Computed values

LAK on r2SCAN geometries gives an O atom (bonded to 2 In and 2 Zn; 2.92 Å from the defect) at interstitial H (charge +1; as a hydroxyl; nearest metals Zn at 2.4 Å, Zn at 2.5 Å, Zn at 2.5 Å, In at 2.6 Å and In at 3.0 Å) in amorphous InGaZnO_x (In/Ga/Zn molar ratio 2/1/2) (remark: such values missed their lab check; a learned potential made the glass; includes a lasting rearrangement of the glass) a ¹⁷O quadrupolar coupling constant C_Q of 1.87 MHz.
LAK on r2SCAN geometries gives a Ga atom (bonded to 4 O; 3.12 Å from the defect) at an O vacancy holding two H (charge 0; as two H on metals; the missing O was bonded to 1 Ga and 3 Zn; nearest metals Ga at 1.7 Å, Zn at 2.2 Å, Zn at 2.4 Å, Zn at 2.5 Å and Zn at 3.3 Å) in amorphous ternary oxide containing gallium and zinc in a mole ratio of 1 to 2 (remark: such values missed their lab check; a learned potential made the glass; includes a lasting rearrangement of the glass) a NQCC C_Q for Ga-71 of -11.7 MHz.
ωB97M-V/C-PCM//B3LYP-D4 predicts that the aqueous cleavage of the W-O bond of WO2(OH)-OWO2OH (a cluster model of WO3) by F⁻ (no further explicit waters, etchant at 1 mol/L, a path on which the metal first binds the new group) (remark: this method missed its lab check; the change with temperature is unreliable; the metal has fewer neighbors than in many solids, so may react far more easily than its film; the metal may hold too few waters; with so few waters the barrier may be far off; ωB97M-V's barriers on metals are below measured ones; forms with a further bridge, which can be much lower, were left out) has a log10 of the per-bond transition state theory rate in s⁻¹ at 80 °C in 1 M etchant of 8.2.
rev-vdW-DF2 predicts that N(CH<sub>3</sub>)<sub>3</sub> adsorbed on the Al-terminated NiAl(100) surface (remark: this method missed its lab check on binding energies) has a G<sub>ads</sub> (harmonic), 10 Pa, 200 °C of 0.12 eV, a G<sub>ads</sub> (harmonic), 10 Pa, 300 °C of 0.37 eV and a G<sub>ads</sub> (harmonic), 10 Pa, 400 °C of 0.62 eV.
r²SCAN predicts that an O atom (bonded to 1 In and 2 Ga; 2.92 Å from the defect) at an O vacancy holding one H (charge -1; as H on metal; the missing O was bonded to 1 Ga and 3 Zn; nearest metals Zn at 1.6 Å, Zn at 1.8 Å, Ga at 1.9 Å, Zn at 2.0 Å and In at 3.4 Å) in glassy InGaZnO<sub>4</sub> (remark: such values missed their lab check; a learned potential made the glass; metals trap two of the electrons, and in HSE06 such forms are almost never as stable as charge +1) has a ¹⁷O quadrupolar coupling constant C_Q of 5.42 MHz and a η<sub>Q</sub> of 0.64.
r2SCAN on r2SCAN+rVV10 geometries gives a Cl atom (in Cl4Ta; bonded to Ta; Cl-Ta 2.42 Å) of reacted TaCl5 (split into Cl4Ta (on O and Zn) and Cl (on Zn)) on hydroxylated wurtzite ZnO(0001), with 5.6 bridging OH per nm² (coverage 0.92 per nm²) (remark: the slab has an unscreened polarization field; other products may be lower) a Q<sub>Bader</sub> of Cl (ground state) of -0.64 e, a Bader charge on Cl in the core-hole state, including the charge of the hole of 0.07 e and a ΔN<sub>Bader</sub> of the adsorbate (core-hole state minus ground state, overestimates charge transfer) of 0.27.
r²SCAN predicts that a Ga atom (bonded to 5 O; 3.38 Å from the defect) at an O vacancy with one H 4.0 Å away (charge +1; as H on metal; the missing O was bonded to 3 Ga; the metals nearest to the vacant site are Ga at 1.7 Å, Ga at 2.1 Å, Ga at 2.4 Å, Ga at 3.0 Å and Ga at 3.4 Å) in amorphous ternary oxide containing gallium and zinc in a mole ratio of 5 to 1 (remark: such values missed their lab check; a learned potential made the glass; includes a lasting rearrangement of the glass) has a NQCC C_Q for Ga-71 of -13.7 MHz and a η<sub>Q</sub> of 0.44.
r2SCAN+rVV10 gives an N atom (bonded to 2 C and W, and to Hf of the surface; one of 2 alike) of intact adsorbed W(NtBu)2(NMe2)2 on monoclinic HfO<sub>2</sub>(-111) hydroxylated to 2.3 bridged and 2.3 terminal OH groups/nm² (coverage = 0.57/nm2) (remark: at best metastable, as a reacted form is lower) a smallest bonded N–C distance of 1.47 angstrom, a largest bonded N–C distance of 1.48 angstrom, a d_N-W of 2.15 angstrom, a length of the N-Hf bond to the substrate of 2.41 angstrom and a vertical position with respect to the top non-H surface atom prior to adsorption of 0.7 angstrom.
HSE06 predicts that Zn<sub>Mg</sub> in MgO (No. 225) (charge +1, spin 1/2, about D2h symmetry, nucleus: Mg with 6 O at 2.07 to 2.13 Å, 2.13 Å from the atom with the most spin, mean of 4 alike) (remark: the isotropic part lacks core polarization) has a principal value of A(²⁵Mg) with the lowest magnitude of 0.97 MHz, an intermediate-magnitude principal value of the ²⁵Mg hyperfine tensor of 1.10 MHz and a ²⁵Mg principal hyperfine coupling constant of largest magnitude of 1.24 MHz.
transition-state theory on HSE06-D3(BJ)//r2SCAN+rVV10 gives the reaction (O)2AlEt* + H2O → (O)2Al(OH)* + C2H6 (co-reactant's ligand exchange; following O-H* + AlEt3 → O-AlEt2* + C2H6 and then O-H* + O-AlEt2* → (O)2AlEt* + C2H6; the grafted Al is bonded to two O and one OH of the surface) on hydroxylated (0001) surface of α-Al<sub>2</sub>O<sub>3</sub> with a bridging OH density of 15.3 nm⁻² (periodic surface cell, 1.37 nm²) (remark: r2SCAN+rVV10 missed its lab check on barriers) a log10 of the rate in s⁻¹ per unoccupied site for gas-phase reactant at 1 Torr crossing the barrier at 100 °C of -3.0, a log10 of the rate in s⁻¹ per unoccupied site for gas-phase reactant at 1 Torr crossing the barrier at 200 °C of -1.8, a log10 of the rate in s⁻¹ per unoccupied site for gas-phase reactant at 1 Torr crossing the barrier at 300 °C of -1.0, a log10 of the rate in s⁻¹ per unoccupied site for gas-phase reactant at 1 Torr crossing the barrier at 400 °C of -0.4, a log k (base 10, s⁻¹) referenced to the adsorbed state, T = 100 °C of -0.3 and a log k (base 10, s⁻¹) referenced to the adsorbed state, T = 200 °C of 2.5.
r2SCAN+rVV10 gives a single Pd adatom at a close-packed step of fcc Co(100) (remark: this method missed its lab check on barriers) a diffusion barrier for hops on the terrace above the step of 0.611 eV, a diffusion barrier for hopping along the lower step edge of 0.272 eV, a descent saddle-point energy for the hop mechanism, relative to the upper-edge adsorption site of 0.858 eV, an Ehrlich–Schwoebel barrier for hopping (step-descent saddle energy minus terrace saddle energy) of 0.229 eV, an energy barrier for an adatom at the upper step edge to descend by exchange with a step-edge atom of 0.774 eV and an ES barrier for descent by exchange, E<sub>saddle</sub>(step) − E<sub>saddle</sub>(terrace) of 0.145 eV.
RPBE//rev-vdW-DF2 predicts that the surface reaction SiHBr<sub>2</sub>_ads → SiHBr_ads + Br_ads on single-crystal W(110) (remark: not checked against measurements) has a surface reaction energy ΔE, each adsorbate in its own cell of -1.07 eV.
r²SCAN gives an O atom (neighbours Ga at 1.83 Å (which has 4 O), Ga at 2.00 Å (4 O), In at 2.22 Å (6 O); 5.35 Å from the defect) at an O vacancy holding one H (charge 0; as H on metal; the missing O was bonded to 1 Ga and 3 Zn; nearest metals Zn at 1.5 Å, Ga at 2.0 Å, Zn at 2.5 Å, Ga at 3.1 Å and Zn at 3.1 Å) in amorphous InGaZnO_x (In/Ga/Zn molar ratio 1/3/6) (remark: a learned potential made the glass; this form is never the stable one in HSE06) a s-orbital spin population in the atom's PAW sphere of 0.004 electrons and a p-orbital spin population in the atom's PAW sphere of 0.052 electrons.
LAK on r2SCAN geometries gives an O atom (bonded to 3 In and 1 Zn; 3.03 Å from the defect) at interstitial H (charge +1; as a hydroxyl; nearest metals Zn at 2.4 Å, Zn at 2.6 Å, In at 2.7 Å, In at 2.9 Å and In at 2.9 Å) in amorphous ternary oxide containing indium and zinc in a mole ratio of 2 to 1 (remark: such values missed their lab check; a learned potential made the glass) a ¹⁷O quadrupolar coupling constant C_Q of 2.46 MHz.
harmonic transition-state theory on r2SCAN+rVV10//rev-vdW-DF2 gives the reaction AlCpCl2* → AlCl2* + (Cp)* on Al-terminated Ni2Al3(10-11) (remark: the same calculation in rev-vdW-DF2 missed its lab check on barriers) a log10 of the forward rate coefficient in s⁻¹ at 200 °C of 7.4, a log10 of the forward rate coefficient in s⁻¹ at 300 °C of 8.0, a log10 of the forward rate coefficient in s⁻¹ at 400 °C of 8.4, a log10 of the reverse rate constant in s⁻¹ at 300 °C, per site at unit coverages of 7.5 and a log10 of the reaction probability per incident gas molecule at 300 °C of 0.0.
LAK with a full core hole on r2SCAN geometries gives an O atom (neighbours In at 2.08 Å (which has 5 O), In at 2.14 Å (6 O), In at 2.21 Å (6 O), In at 2.30 Å (6 O)) in amorphous In-Zn oxide (In:Zn = 5:1) (defect-free, quenched sample 5, 1 eV broadening, energy scale calibrated to ZnO's measured peak) (remark: not checked against measurements; a learned potential made the glass) an O K-edge absorption cross section at the 1st of 2 peaks of 1.14 Mb and an oxygen K-edge photoabsorption cross section at peak 2 of 2 of 0.63 Mb.